{"formula": "atomic N on the Mo/Si-terminated tetragonal MoSi2(110) surface", "case": "the most weakly bound atom of an adsorbed layer of 9.3 N atoms/nm² (5 per cell), with the others left on the surface, most stable site", "xc": "rev-vdW-DF2", "remark": "the layer reconstructs the surface, and other reconstructions may be lower; metastable, as a structure with another adatom moved lies lower", "largest atomic displacement in the host lattice caused by all the cell's nitrogen atoms together [angstrom]": 1.26, "lattice distortion energy of the host per cell, induced by all N atoms together [eV]": 2.46}
{"formula": "B in-diffusion saddle point for the mixed Si–Ti termination of Ti5Si3(0001)", "case": "2.1 boron atoms nm⁻², on the path linking the energetically preferred shallow (≤ 2.15 Å) and deeper (2.15–4.3 Å) subsurface positions", "xc": "rev-vdW-DF2", "greatest distance moved by a host atom [angstrom]": 0.25, "elastic strain energy stored in the host lattice [eV]": 0.65}
{"formula": "N in-diffusion saddle point for the mixed Ni–Si termination of NiSi(010)", "case": "axes b < a < c, the most weakly bound atom of an adsorbed layer of 10.4 N atoms/nm² (6 per cell), with the others left on the surface, between its most stable site up to 2.15 Å deep and that 2.15 to 4.3 Å deep", "xc": "rev-vdW-DF2", "remark": "a whole plane shifted sideways, so it may depend on the slab's size", "largest atomic displacement in the host lattice caused by all the cell's nitrogen atoms together [angstrom]": 1.05, "lattice distortion energy of the host per cell, induced by all N atoms together [eV]": 4.61}
{"formula": "adatom of oxygen on the (111)-oriented platinum surface", "case": "7 O* per cell, areal density 14.8 nm⁻², weakest-binding O at its minimum-energy site, other O* staying adsorbed", "xc": "rev-vdW-DF2", "remark": "metastable, as a structure with a displaced host atom lies over 1 eV lower", "largest atomic displacement in the host lattice caused by all the cell's oxygen atoms together [angstrom]": 0.05, "lattice distortion energy of the host per cell, induced by all O atoms together [eV]": 0.29}
{"formula": "the transition state for diffusion of C into the Si-terminated MnP-type RhSi(011) surface", "case": "axes b < a < c, 1.3 C atoms/nm², between its most stable site up to 2.15 Å deep and that 2.15 to 4.3 Å deep", "xc": "rev-vdW-DF2", "greatest distance moved by a host atom [angstrom]": 0.27, "elastic strain energy stored in the host lattice [eV]": 0.58}
{"formula": "adatom of sulfur on the (10-10)-oriented ruthenium surface", "case": "sulfur in the energetically favored site, area density 1.4 nm⁻²", "xc": "rev-vdW-DF2", "greatest distance moved by a host atom [angstrom]": 0.05, "elastic strain energy stored in the host lattice [eV]": 0.07}
{"formula": "interstitial S in the Cu(100) subsurface", "case": "1.7 S atoms/nm², lowest-energy site 2.15–4.3 Å below the surface", "xc": "rev-vdW-DF2", "greatest distance moved by a host atom [angstrom]": 0.55, "elastic strain energy stored in the host lattice [eV]": 2.42}
{"formula": "interstitial N in the subsurface of Co/Si-terminated CoSi(100)", "case": "adsorbate density 5.1 N nm⁻² (4/cell), lowest-energy subsurface position of the weakest-bound atom for depths down to 2.15 Å, remaining adsorbates on the surface", "xc": "rev-vdW-DF2", "remark": "magnetic, but relaxed without spin", "largest atomic displacement in the host lattice caused by all the cell's nitrogen atoms together [angstrom]": 0.94, "lattice distortion energy of the host per cell, induced by all N atoms together [eV]": 2.65}
{"formula": "transition state for diffusion of O into the Si-terminated C49-TiSi2(021) surface", "case": "axes a < c < b, 1.2 O atoms/nm², between its most stable site up to 2.37 Å deep and that 2.37 to 4.73 Å deep", "xc": "rev-vdW-DF2", "remark": "the real surface would probably be partly covered by its own adatoms", "greatest distance moved by a host atom [angstrom]": 0.68, "elastic strain energy stored in the host lattice [eV]": 1.35}
{"formula": "saddle-point configuration for an inward O hop at the W(100) surface", "case": "between the most stable adsorbed and absorbed (≤ 2.15 Å deep) states of O, at 1.2 atoms/nm²", "xc": "rev-vdW-DF2", "greatest distance moved by a host atom [angstrom]": 0.57, "elastic strain energy stored in the host lattice [eV]": 2.13}
{"formula": "atomic C adsorbate on the Si-terminated ZrSi2 (021) facet", "case": "lattice axes ordered c < a < b, 1.6 C/nm², energetically most favourable site", "xc": "rev-vdW-DF2", "greatest distance moved by a host atom [angstrom]": 0.22, "elastic strain energy stored in the host lattice [eV]": 0.27}
{"formula": "subsurface interstitial S under the Al/Ru-terminated RuAl(110) surface", "case": "1.3 S atoms/nm², most stable site up to 2.15 Å deep", "xc": "rev-vdW-DF2", "remark": "metastable, as a structure with a displaced host atom lies over 1 eV lower", "greatest distance moved by a host atom [angstrom]": 0.61, "elastic strain energy stored in the host lattice [eV]": 3.31}
{"formula": "atomic N adsorbate on the Al-terminated NiAl (100) facet", "case": "7 N* per cell, areal density 10.6 nm⁻², weakest-binding N at its minimum-energy site, other N* staying adsorbed", "xc": "rev-vdW-DF2", "largest atomic displacement in the host lattice caused by all the cell's nitrogen atoms together [angstrom]": 0.81, "lattice distortion energy of the host per cell, induced by all N atoms together [eV]": 3.29}
{"formula": "barrier-top configuration for B diffusion into stepped Rh(211)", "case": "1.4 boron atoms nm⁻², on the path linking the energetically preferred shallow (≤ 2.15 Å) and deeper (2.15–4.3 Å) subsurface positions", "xc": "rev-vdW-DF2", "greatest distance moved by a host atom [angstrom]": 0.85, "elastic strain energy stored in the host lattice [eV]": 2.22}
{"formula": "hydrogen interstitial in the subsurface region of Mo3Si(110) (Si-terminated)", "case": "7 H adatoms per cell (10.3 nm⁻²), the most weakly bound one moved to its preferred site between 2.15 and 4.3 Å deep while the rest remain adsorbed", "xc": "rev-vdW-DF2", "largest atomic displacement in the host lattice caused by all the cell's hydrogen atoms together [angstrom]": 0.22, "lattice distortion energy of the host per cell, induced by all H atoms together [eV]": 0.82}
{"formula": "subsurface interstitial B under the Si-terminated NiSi2(111) surface", "case": "2.0 B atoms/nm², most stable site 2.58 to 5.16 Å deep", "xc": "rev-vdW-DF2", "greatest distance moved by a host atom [angstrom]": 0.96, "elastic strain energy stored in the host lattice [eV]": 1.80}